Simulation summary

When a neutral vacant Hg site in trigonal ordered Hg0.5Zn0.5Te (P3m1, #156) (vs. pure elements, 36 atoms/cell) is calculated with PBE+D4 (remark: doubtful: it includes the strain energy of another functional's geometry), the ΔE_f is 0.86 eV.

When rhombohedral dichromium tritelluride (Cr2Te3) (R-3, #148) is calculated with PET-OMat-S (machine-learned potential), the G_Hill is 26.40 GPa, the VRH-averaged elastic modulus E is 62.72 GPa, the elastic tensor component C11 is 70.78 GPa, the elastic tensor component C12 is 16.98 GPa, the elastic tensor component C13 is 19.48 GPa and the elastic tensor component C33 is 50.79 GPa.

We ran PBE on the (001) surface of Ta2NbGe6 (C222) (6.8 Å film) and found that its specific surface energy is 1.82 J/m².

We ran rev-vdW-DF2 on monoclinic titanium vanadium silicide (TiVSi4) (P2/c, #13) and found that its electronic density of states near the Fermi level (within about 0.4 eV) is 0.388 states/eV per atom.